Computed values

4H-carborundum [No. 186], scandium at the silicon position neighboring scandium at the silicon position (ScSi–ScSi), on the quasi-cubic site of Si and the quasi-cubic site of Si, net spin 1 μB at charge -1 and 0 μB at charge -2 | DFT (r2SCAN) (remark: the pair isn't bound at some charges) | offset ΔQ of the potential energy curve minima for charge states -1 and -2: 0.75 amu^½ Å | largest atom displacement on changing charge state, -1/-2: 0.07 Å